Calculated properties

crystal, case, method, remark, log10 of the pseudo-first-order Eyring rate constant per bond in s⁻¹ at 80 °C and 1 mol/L preassociated etchant, log10 of the pseudo-first-order Eyring rate constant per bond in s⁻¹ at 160 °C and 1 mol/L preassociated etchant
"aqueous reaction Si(NH2)2(OH)-NH2 + HF + H3PO4 (Si–N cleavage, silicon nitride cluster model)", "3 further explicit waters, etchant at 1 mol/L, its parts already together, associative path", r2SCAN-D4/SMD//B3LYP-D4, this method missed its lab check; the change with temperature is unreliable; ωB97M-V's Si-N barriers are far below those from measured etch rates, 6.7, 8.0